{"compound": "Cu8Se", "space_group": "I4/mmm", "method": "DFT-HSE06", "remark": "doubtful: it includes the strain energy of another functional's geometry", "ΔH_f [eV atom⁻¹]": 0.0}
{"compound": "In2Ga2Se3Te", "space_group": "Pm", "method": "rVV10", "ΔH_f [eV atom⁻¹]": -0.4}
{"compound": "tetragonal Ti6MoCu", "space_group": "I4/mmm, No. 139", "method": "DFT-HSE06", "remark": "doubtful: it includes the strain energy of another functional's geometry", "ΔH_f [eV atom⁻¹]": 0.0}
{"compound": "tetragonal LaRh2P2", "space_group": "P4/nmm, No. 129", "method": "vdW-DF3-opt2", "remark": "doubtful: it includes the strain energy of another functional's geometry", "ΔH_f [eV atom⁻¹]": -1.2}
{"compound": "orthorhombic copper(II) tantalate (CuTa2O6)", "space_group": "Imm2, No. 44", "method": "N12", "remark": "doubtful: it includes the strain energy of another functional's geometry", "ΔH_f [eV atom⁻¹]": -2.2}
{"compound": "Ti2Ru4Ni2Al3Si", "space_group": "I4mm", "method": "DFT-PBEsol", "ΔH_f [eV atom⁻¹]": -0.7}
{"compound": "tetragonal V2Pd5Au", "space_group": "I4/mmm, No. 139", "method": "DFT-HSE06", "remark": "not the ground state; doubtful: it includes the strain energy of another functional's geometry", "ΔH_f [eV atom⁻¹]": -0.5}
{"compound": "orthorhombic SrGaBi", "space_group": "Pnma, No. 62", "method": "vdW-DF3-opt1", "remark": "doubtful: it includes the strain energy of another functional's geometry", "ΔH_f [eV atom⁻¹]": -0.6}
{"compound": "triclinic Ag7Al3", "space_group": "P-1, No. 2", "method": "N12", "remark": "doubtful: it includes the strain energy of another functional's geometry", "ΔH_f [eV atom⁻¹]": 0.0}
{"compound": "cubic ScNi4Au", "space_group": "F-43m, No. 216", "method": "DFT-HSE06", "ΔH_f [eV atom⁻¹]": -0.3}
{"compound": "La4NiPdN4", "space_group": "Cmmm", "method": "DFT-r2SCAN", "ΔH_f [eV atom⁻¹]": -1.3}
{"compound": "rhombohedral YNi2In", "space_group": "R-3m, No. 166", "method": "DFT-PBEsol", "ΔH_f [eV atom⁻¹]": -0.4}
{"compound": "hexagonal La3ZnAl3Si2", "space_group": "P-62m, No. 189", "method": "SevenNet-l3i5 (machine-learned potential)", "ΔH_f [eV atom⁻¹]": -0.6}
{"compound": "monoclinic Hf2Ti3MoSi4", "space_group": "Pm, No. 6", "method": "mBEEF", "ΔH_f [eV atom⁻¹]": -0.7}
{"compound": "orthorhombic Ni2SnSb", "space_group": "Pbcm, No. 57", "method": "PET-OMat-S (machine-learned potential)", "ΔH_f [eV atom⁻¹]": -0.3}
{"compound": "MnCo3Ru2", "space_group": "Amm2", "method": "DFT (LDA)", "remark": "doubtful: it includes the strain energy of another functional's geometry", "ΔH_f [eV atom⁻¹]": 0.0}
{"compound": "TiSbTe", "space_group": "Immm", "method": "DFT-PBEsol", "ΔH_f [eV atom⁻¹]": -0.6}
{"compound": "YRh2Zn2", "space_group": "P4/mbm", "method": "MACE-MPA-0 (machine-learned potential)", "ΔH_f [eV atom⁻¹]": -0.5}
{"compound": "monoclinic LaBi2Sc3O9", "space_group": "Cm, No. 8", "method": "DFT (LDA)", "remark": "doubtful: it includes the strain energy of another functional's geometry", "ΔH_f [eV atom⁻¹]": -2.8}
{"compound": "trigonal Ba3Nb2CrO9", "space_group": "P-3m1, No. 164", "method": "DFT-HSE06", "remark": "doubtful: it includes the strain energy of another functional's geometry", "ΔH_f [eV atom⁻¹]": -2.9}
{"compound": "orthorhombic ordered Ag2Al0.5Ga0.5", "space_group": "Pmc2_1, No. 26", "method": "revTPSS", "remark": "doubtful: it includes the strain energy of another functional's geometry", "ΔH_f [eV atom⁻¹]": -0.1}
{"compound": "TiSn2S6", "space_group": "R-3", "system": "sheet, 1 layer", "method": "DFT (LDA)", "ΔH_f [eV atom⁻¹]": -0.7}
{"compound": "cubic Ca6SnSiNF", "space_group": "F-43m, No. 216", "method": "DFT-HSE06", "ΔH_f [eV atom⁻¹]": -1.2}
{"compound": "monoclinic In5GaAs2Sb4", "space_group": "Cm, No. 8", "method": "PET-MAD-S 1.6 (machine-learned potential)", "ΔH_f [eV atom⁻¹]": -0.3}